Calculated properties

Calculations on the aqueous cleavage of the Ge-H bond of GeH(SiH3)2-H (a cluster model of SiGe) by acid hydrolysis with H3O⁺ (3 further explicit waters, etchant at 1 mol/L, direct path with no adduct) with r²SCAN-D4/SMD//B3LYP-D4 (remark: this method missed its lab check; ωB97M-V's barriers for Ge and SiGe are far above those from measured etch rates) yield a Gibbs energy barrier at 25 °C (largest rise from the reactants or any minimum reached first) of 137.9 kJ/mol and a log10 of the Eyring rate per bond in s⁻¹ (25 °C, 1 mol/L of etchant) of -11.4.
Calculations on zinc-blende Al₀.₇₅Sc₀.₂₅N co-doped with 2.08% Hf on the cation sublattice and 2.08% C on the anion sublattice (stress-free, Al₃₅Sc₁₂HfCN₄₇ SQS supercell, one configuration) with DFT-r2SCAN (remark: not checked against measurements) yield a lattice constant a of 4.513 Å.
Calculations on the cleavage of the Ga–O bond by aqueous HF₂⁻ in the GaCl₂(H₂O)-OGa(OH)₂(H₂O) cluster model of Ga₂O₃ (3 extra explicit H2O, [etchant] = 1 M, incoming ligand coordinates to the metal first) with PBE0-D3(BJ)/SMD//B3LYP-D4 (remark: this method missed its lab check; the change with temperature is unreliable; another path, with a much lower barrier, may be taken instead; the metal has fewer neighbors than in many solids, so may react far more easily than its film; the metal may hold too few waters; ωB97M-V's barriers on metals are below measured ones; forms with a further bridge, which can be much lower, were left out) yield a log10 of the Eyring rate per bond in s⁻¹ (80 °C, 1 mol/L of etchant) of 7.2.
With RPBE on r²SCAN+rVV10 geometries, we obtain for one zirconium atom on an unsupported 1T-phase TiS₂ monolayer with one sulfur vacancy on the upper side (remark: the same calculation in r2SCAN+rVV10 missed its lab check; the atom pulls one of the sheet's from its place) an energy relative to the free atom (at the transition state for passing through) of -4.73 eV and an energy relative to an adatom on the pristine sheet (at the transition state for passing through) of 1.43 eV.
Calculations on a substitutional Pt impurity at the Al site in wurtzite aluminum nitride [P6₃mc, hexagonal] (charge -2, spin 1/2, about C1 symmetry, nucleus: Pt with 3 N at 2.06 to 2.18 Å, part of the defect and with the most spin) with PBEsol on HSE06 geometries yield a net spin on the atom (in its Voronoi cell) of 0.532 electrons.
With DFT-PBEsol, we obtain for interstitial Co diffusion in CaF₂ (calcium fluoride) [Fm-3m, cubic] (path: the lowest for long-range travel, charge +1) (remark: not checked against measurements) a migration barrier of 1.66 eV and a migration volume (positive if pressure raises the barrier) of 14.1 Å³.
Calculations on the reaction AsH2* → AsH* + H* (decomposition of an adsorbed fragment; the group's H moves to a surface As atom that is three or more bonds from its site) at two bonded surface atoms (In-AsH2 and As-H) on otherwise uncovered (110) surface of InAs (cell cross-section 1.57 nm² parallel to the surface) with RPBE//r²SCAN+rVV10 (remark: r2SCAN+rVV10 missed its lab check on barriers; a higher saddle may lie on the way; the surface rearranged as it relaxed) yield an activation barrier of 1.29 eV and a reverse barrier of 0.42 eV.
With PBEsol on r²SCAN geometries, we obtain for In_Ni in a-Ni₅₀Zr₅₀ (arithmetic mean over sites) (remark: not checked against measurements; a learned potential made the glass; only 2 sites gave a value) a substitution energy (against bulk In and bulk Ni) of 1.10 eV.